First-principles data

β-Si3N4(0001) with 6.0 × 10¹⁴ cm⁻² OH and 6.0 × 10¹⁴ cm⁻² NH, reaction C4H12NSi* + H2O → C4H13NOSi + H* at a full inhibitor layer of bis(dimethylamino)dimethylsilane (bound by SiMe2(NMe2)2 + H* → SiC4H12N* + C2H7N; 2.0 per nm²), surface cell area 1.50 nm², p = 10 Pa / transition-state theory on rev-vdW-DF2//r2SCAN+rVV10 (remark: r2SCAN+rVV10 missed its lab check on layers' densities and losses; the slab has a lower form) / log₁₀ of the net reaction rate per surface site (s⁻¹) at 150 °C, side reactions ignored: -13.3 / log₁₀ of the net reaction rate per surface site (s⁻¹) at 250 °C, side reactions ignored: -10.9 / log₁₀ of the net reaction rate per surface site (s⁻¹) at 350 °C, side reactions ignored: -9.3 / log₁₀ of the net reaction rate per surface site (s⁻¹) at 450 °C, side reactions ignored: -8.1
clean (0001) surface of cobalt, reaction Hf(NMe2)4 → Hf(NMe2)3* + NMe2* (Hf(NMe2)4 = tetrakis(dimethylamido)hafnium) at a full inhibitor layer of butanethiol (bound by BuSH → C4H9S* + ½ H2; 6.1 per nm²), less one molecule per cell,, surface cell area 1.47 nm², p = 10 Pa / transition-state theory on r2SCAN+rVV10 (remark: not checked against measurements; a structure isn't fully relaxed; a surface atom is drawn up, over an unknown barrier; from a constrained structure, not a true saddle; the final products' energy is unknown; with estimated vibrations) / log₁₀ of the net reaction rate per surface site (s⁻¹) at 150 °C, side reactions ignored: -50.9 / log₁₀ of the net reaction rate per surface site (s⁻¹) at 250 °C, side reactions ignored: -42.2 / log₁₀ of the net reaction rate per surface site (s⁻¹) at 350 °C, side reactions ignored: -36.3
clean (0001) surface of ruthenium, reaction Hf(OtBu)4 → C16H35HfO4* + H* (by C-H scission; Hf(OtBu)4 = tetrakis(tert-butoxo)hafnium) at a full inhibitor layer of butylphosphonic acid (bound by BuPO3H2 → PC4H10O3* + ½ H2; 5.7 per nm²), less one molecule per cell,, surface cell area 1.57 nm², p = 10 Pa / transition-state theory on r2SCAN+rVV10 (remark: not checked against measurements; from a constrained structure, not a true saddle; the final products' energy is unknown; the reference layer relaxed to a lower form; with estimated vibrations) / log₁₀ of the net reaction rate per surface site (s⁻¹) at 150 °C, side reactions ignored: -39.6 / log₁₀ of the net reaction rate per surface site (s⁻¹) at 250 °C, side reactions ignored: -33.1 / log₁₀ of the net reaction rate per surface site (s⁻¹) at 350 °C, side reactions ignored: -28.7
unpassivated a-HfO2 slab without adsorbates, reaction [C2H6N]* + HfCl4 → Cl* + [C2H6N]HfCl3* at a full inhibitor layer of (dimethylamino)trimethylsilane (bound by SiMe3(NMe2) → SiC3H9* + C2H6N*; 0.8 per nm²), surface cell area 1.19 nm², p = 10 Pa / transition-state theory on optB88-vdW//r2SCAN+rVV10 (remark: not checked against measurements; a higher saddle may lie on the way; an upper limit; in the adsorbed product the ligand only bridges to the surface; one patch of a glass that a learned potential made; other bonds change too; with estimated vibrations) / log₁₀ of the net reaction rate per surface site (s⁻¹) at 150 °C, side reactions ignored: 4.2 / log₁₀ of the net reaction rate per surface site (s⁻¹) at 250 °C, side reactions ignored: 4.1 / log₁₀ of the net reaction rate per surface site (s⁻¹) at 350 °C, side reactions ignored: 4.1
bare Mo(110), reaction [C4H9S]* + Mo(MeCp)(CO)2(NO) → [C4H9S]Mo(MeCp)(CO)(NO)* + CO (Mo(MeCp)(CO)2(NO) = dicarbonyl(methylcyclopentadienyl)(nitrosyl)molybdenum) at a full inhibitor layer of butanethiol (bound by BuSH → C4H9S* + ½ H2; 5.9 per nm²), less one molecule per cell,, 1.54 nm² cell, gas at 10 Pa / transition-state theory on rev-vdW-DF2//r2SCAN+rVV10 (remark: not checked against measurements; from a constrained structure, not a true saddle; other bonds change too; the top may be a constrained point on the way into the layer; with estimated vibrations) / log₁₀ of the net reaction rate per surface site (s⁻¹) at 150 °C, side reactions ignored: -25.2 / log₁₀ of the net reaction rate per surface site (s⁻¹) at 250 °C, side reactions ignored: -20.8 / log₁₀ of the net reaction rate per surface site (s⁻¹) at 350 °C, side reactions ignored: -17.8
OH-terminated a-MoO3 (4.1 OH/nm²) as a model for molybdenum native oxide, reaction Hf(NMe2)4 → Hf(NMe2)3* + NMe2* (Hf(NMe2)4 = tetrakis(dimethylamido)hafnium) at a full inhibitor layer of acetic acid (bound by AcOH + OH* → C2H3O2* + H2O; 4.1 per nm²), less one molecule per cell,, surface cell area 1.46 nm², p = 10 Pa / transition-state theory on rev-vdW-DF2//r2SCAN+rVV10 (remark: not checked against measurements; a structure isn't fully relaxed; from a constrained structure, not a true saddle; its electronic state is in doubt; one patch of a glass that a learned potential made; other bonds change too; the product can fall back, so it assumes a further step that takes 1 s; the reference layer relaxed to a lower form; with estimated vibrations) / log₁₀ of the net reaction rate per surface site (s⁻¹) at 150 °C, side reactions ignored: 3.1 / log₁₀ of the net reaction rate per surface site (s⁻¹) at 250 °C, side reactions ignored: -0.6 / log₁₀ of the net reaction rate per surface site (s⁻¹) at 350 °C, side reactions ignored: -3.1
bare W(110), reaction HfCp(NMe2)3 → C11H22HfN3* + H* (by C-H scission; HfCp(NMe2)3 = (cyclopentadienyl)tris(dimethylamido)hafnium) at a full inhibitor layer of (dimethylamino)trimethylsilane (bound by SiMe3(NMe2) → SiC5H14N* + ½ H2; 2.0 per nm²), 1.48 nm² cell, gas at 10 Pa / transition-state theory on optB88-vdW//r2SCAN+rVV10 (remark: not checked against measurements; assumes that the H is carried off; the inhibitors move aside, over an unknown barrier; with estimated vibrations) / log₁₀ of the net reaction rate per surface site (s⁻¹) at 150 °C, side reactions ignored: -11.3 / log₁₀ of the net reaction rate per surface site (s⁻¹) at 250 °C, side reactions ignored: -10.5 / log₁₀ of the net reaction rate per surface site (s⁻¹) at 350 °C, side reactions ignored: -10.0
bare Cu(111), reaction Si(nPr)Cl3 → Si(nPr)Cl2* + Cl* (Si(nPr)Cl3 = trichloro(propyl)silane), 0.88 nm² cell, gas at 10 Pa / transition-state theory on optB88-vdW//r2SCAN+rVV10 (remark: r2SCAN+rVV10 missed its lab check on sticking probabilities; the product can fall back, so it assumes a further step that takes 1 s) / log₁₀ of the net reaction rate per surface site (s⁻¹) at 150 °C, side reactions ignored: -3.9 / log₁₀ of the net reaction rate per surface site (s⁻¹) at 250 °C, side reactions ignored: -3.3 / log₁₀ of the net reaction rate per surface site (s⁻¹) at 350 °C, side reactions ignored: -4.0 / log₁₀ of the net reaction rate per surface site (s⁻¹) at 450 °C, side reactions ignored: -5.2
amorphous SiO2 with 4.1×10¹⁴ OH/cm², reaction O-H* + MoOCl4 → O-MoOCl3* + HCl at a full inhibitor layer of (dimethylamino)trimethylsilane (bound by SiMe3(NMe2) + H* → SiC3H9* + C2H7N; 2.8 per nm²), less one molecule per cell,, surface cell area 1.45 nm², p = 10 Pa / transition-state theory on optB88-vdW//r2SCAN+rVV10 (remark: not checked against measurements; one patch of a glass that a learned potential made; the slab has a lower form; with estimated vibrations) / log₁₀ of the net reaction rate per surface site (s⁻¹) at 250 °C, side reactions ignored: -2.0 / log₁₀ of the net reaction rate per surface site (s⁻¹) at 400 °C, side reactions ignored: -1.7 / log₁₀ of the net reaction rate per surface site (s⁻¹) at 550 °C, side reactions ignored: -1.4
amorphous Al2O3 with 7.2 OH per nm², reaction [C6H6N]* + MoCl5 → Cl* + [C6H6N]MoCl4 at a full inhibitor layer of aniline (bound by aniline + OH* → C6H6N* + H2O; 4.5 per nm²), 1.11 nm² cell, gas at 10 Pa / transition-state theory on HSE06-D3(BJ)//r2SCAN+rVV10 (remark: not checked against measurements; a higher saddle may lie on the way; from a constrained structure, not a true saddle; its electronic state is in doubt; one patch of a glass that a learned potential made; the constraint may raise the top; the slab has a lower form; with estimated vibrations) / log₁₀ of the net reaction rate per surface site (s⁻¹) at 250 °C, side reactions ignored: -19.7 / log₁₀ of the net reaction rate per surface site (s⁻¹) at 400 °C, side reactions ignored: -15.9 / log₁₀ of the net reaction rate per surface site (s⁻¹) at 550 °C, side reactions ignored: -13.4
wurtzite CoO(0001) with 5.7 bridging OH per nm² (a model of cobalt's native oxide), reaction Ru(EtCp)2 → C14H17Ru* + H* (by C-H scission; Ru(EtCp)2 = bis(ethylcyclopentadienyl)ruthenium) at a full inhibitor layer of aniline (bound by aniline + OH* → C6H6N* + H2O; 3.6 per nm²), 1.40 nm² cell, gas at 10 Pa / transition-state theory on rev-vdW-DF2//r2SCAN+rVV10 (remark: not checked against measurements; an unconfirmed saddle; other bonds change too; the product can fall back, so it assumes a further step that takes 1 s; this method nearly closes the oxide's gap; with estimated vibrations) / log₁₀ of the net reaction rate per surface site (s⁻¹) at 150 °C, side reactions ignored: -19.8 / log₁₀ of the net reaction rate per surface site (s⁻¹) at 250 °C, side reactions ignored: -18.8 / log₁₀ of the net reaction rate per surface site (s⁻¹) at 350 °C, side reactions ignored: -18.0
hydroxylated m-ZrO2(-111) with 4.5 bridging OH/nm², reaction O-H* + Ru(EtCp)2 → O-Ru(EtCp)* + EtCpH (Ru(EtCp)2 = bis(ethylcyclopentadienyl)ruthenium) at a full inhibitor layer of butanal (bound by butanal + H* → C4H9O*; 3.0 per nm²), surface cell area 1.33 nm², p = 10 Pa / transition-state theory on HSE06-D3(BJ)//r2SCAN+rVV10 (remark: not checked against measurements; from a constrained structure, not a true saddle; the final products' energy is unknown; with estimated vibrations) / log₁₀ of the net reaction rate per surface site (s⁻¹) at 150 °C, side reactions ignored: -42.4 / log₁₀ of the net reaction rate per surface site (s⁻¹) at 250 °C, side reactions ignored: -34.7 / log₁₀ of the net reaction rate per surface site (s⁻¹) at 350 °C, side reactions ignored: -29.4
amorphous Ta2O5 with 4.7×10¹⁴ OH/cm², reaction O-H* + HfCl4 → O-HfCl3* + HCl at a full inhibitor layer of (dimethylamino)trimethylsilane (bound by SiMe3(NMe2) + H* → SiC3H9* + C2H7N; 3.9 per nm²), surface cell area 1.27 nm², p = 10 Pa / transition-state theory on optB88-vdW//r2SCAN+rVV10 (remark: not checked against measurements; a higher saddle may lie on the way; an unconfirmed saddle; one patch of a glass that a learned potential made; the slab has a lower form; with estimated vibrations) / log₁₀ of the net reaction rate per surface site (s⁻¹) at 150 °C, side reactions ignored: -30.1 / log₁₀ of the net reaction rate per surface site (s⁻¹) at 250 °C, side reactions ignored: -24.4 / log₁₀ of the net reaction rate per surface site (s⁻¹) at 350 °C, side reactions ignored: -20.6
OH-covered Cu2O(100) (5.6 bridging OH per nm²), a model for native Cu oxide, reaction C2H5O* → C2H4 + OH* at a full inhibitor layer of ethanol (bound by EtOH + OH* → C2H5O* + H2O; 5.6 per nm²), A = 1.43 nm² per cell / transition-state theory on rev-vdW-DF2//r2SCAN+rVV10 (remark: r2SCAN+rVV10 missed its lab check on layers' densities and losses) / log₁₀ of the net reaction rate per surface site (s⁻¹) at 150 °C, side reactions ignored: -13.7 / log₁₀ of the net reaction rate per surface site (s⁻¹) at 250 °C, side reactions ignored: -8.5 / log₁₀ of the net reaction rate per surface site (s⁻¹) at 350 °C, side reactions ignored: -5.0 / log₁₀ of the net reaction rate per surface site (s⁻¹) at 450 °C, side reactions ignored: -2.4
clean (100) surface of TiN, reaction Ru(dmbd)(CO)3 → Ru(CO)3* + dmbd* (Ru(dmbd)(CO)3 = tricarbonyl(2,3-dimethylbutadiene)ruthenium) at a full inhibitor layer of butanal (bound by butanal → C4H7O* + ½ H2; 5.6 per nm²), surface cell area 1.78 nm², p = 10 Pa / transition-state theory on rev-vdW-DF2//r2SCAN+rVV10 (remark: not checked against measurements; from a constrained structure, not a true saddle; the final products' energy is unknown; the inhibitors move aside, over an unknown barrier; with estimated vibrations) / log₁₀ of the net reaction rate per surface site (s⁻¹) at 150 °C, side reactions ignored: -65.4 / log₁₀ of the net reaction rate per surface site (s⁻¹) at 250 °C, side reactions ignored: -53.5 / log₁₀ of the net reaction rate per surface site (s⁻¹) at 350 °C, side reactions ignored: -45.5
amorphous TiO2 with 4.1×10¹⁴ OH/cm², reaction O-H* + Ru(EtCp)(NC4H4) → O-Ru(EtCp)* + pyrrole (Ru(EtCp)(NC4H4) = (ethylcyclopentadienyl)(pyrrolyl)ruthenium), surface cell area 1.46 nm², p = 10 Pa / transition-state theory on HSE06-D3(BJ)//r2SCAN+rVV10 (remark: r2SCAN+rVV10 missed its lab check on sticking probabilities; one patch of a glass that a learned potential made; with estimated vibrations) / log₁₀ of the net reaction rate per surface site (s⁻¹) at 150 °C, side reactions ignored: -0.2 / log₁₀ of the net reaction rate per surface site (s⁻¹) at 250 °C, side reactions ignored: 2.3 / log₁₀ of the net reaction rate per surface site (s⁻¹) at 350 °C, side reactions ignored: 3.4 / log₁₀ of the net reaction rate per surface site (s⁻¹) at 450 °C, side reactions ignored: 2.9
bare C54-TiSi2(001) slab, reaction [C4H9S]* + Hf(NMe2)4 → NMe2* + [C4H9S]Hf(NMe2)3 (Hf(NMe2)4 = tetrakis(dimethylamido)hafnium) at a full inhibitor layer of butanethiol (bound by BuSH → C4H9S* + H*; 5.1 per nm²), less one molecule per cell,, surface cell area 1.57 nm², p = 10 Pa / transition-state theory on optB88-vdW//r2SCAN+rVV10 (remark: not checked against measurements; from a constrained structure, not a true saddle; the slab has a lower form; the true top may be higher; with estimated vibrations) / log₁₀ of the net reaction rate per surface site (s⁻¹) at 150 °C, side reactions ignored: -25.9 / log₁₀ of the net reaction rate per surface site (s⁻¹) at 250 °C, side reactions ignored: -22.3 / log₁₀ of the net reaction rate per surface site (s⁻¹) at 350 °C, side reactions ignored: -19.9
disordered RuO2 adlayer on Ru(0001) with surface OH coverage of 3.8 per nm² (model of native RuOx on Ru), reaction O-[C3H9Si]* + MoCl5 → O-MoCl4* + [C3H9Si]Cl at a full inhibitor layer of (dimethylamino)trimethylsilane (bound by SiMe3(NMe2) + H* → SiC3H9* + C2H7N; 2.5 per nm²), less one molecule per cell,, surface cell area 1.57 nm², p = 10 Pa / transition-state theory on optB88-vdW//r2SCAN+rVV10 (remark: not checked against measurements; a surface atom is drawn up, over an unknown barrier; an unconfirmed saddle; its electronic state is in doubt; one patch of a glass that a learned potential made; other bonds change too; with estimated vibrations) / log₁₀ of the net reaction rate per surface site (s⁻¹) at 250 °C, side reactions ignored: -10.2 / log₁₀ of the net reaction rate per surface site (s⁻¹) at 400 °C, side reactions ignored: -7.2 / log₁₀ of the net reaction rate per surface site (s⁻¹) at 550 °C, side reactions ignored: -6.2
bare Si(100), with buckled dimers (p(2×2)), reaction PH2(tBu) → PH2* + tBu* (PH2(tBu) = (tert-butyl)phosphine), 1.18 nm² cell, gas at 10 Pa / transition-state theory on r2SCAN+rVV10 (remark: this method missed its lab check on sticking probabilities; a higher saddle may lie on the way; a lower path may exist; with estimated vibrations) / log₁₀ of the net reaction rate per surface site (s⁻¹) at 150 °C, side reactions ignored: -5.2 / log₁₀ of the net reaction rate per surface site (s⁻¹) at 250 °C, side reactions ignored: -1.8 / log₁₀ of the net reaction rate per surface site (s⁻¹) at 350 °C, side reactions ignored: 0.5 / log₁₀ of the net reaction rate per surface site (s⁻¹) at 450 °C, side reactions ignored: 1.0
H-passivated Ge(100)-2×1 with each dimer atom bonded to one H, reaction Ge-H* + SiH3Cl → Ge-SiH2Cl* + H2, surface cell area 1.28 nm², p = 10 Pa / transition-state theory on optB88-vdW//r2SCAN+rVV10 (remark: r2SCAN+rVV10 missed its lab check on sticking probabilities; with estimated vibrations) / log₁₀ of the net reaction rate per surface site (s⁻¹) at 150 °C, side reactions ignored: -18.3 / log₁₀ of the net reaction rate per surface site (s⁻¹) at 250 °C, side reactions ignored: -14.6 / log₁₀ of the net reaction rate per surface site (s⁻¹) at 350 °C, side reactions ignored: -12.1 / log₁₀ of the net reaction rate per surface site (s⁻¹) at 450 °C, side reactions ignored: -10.2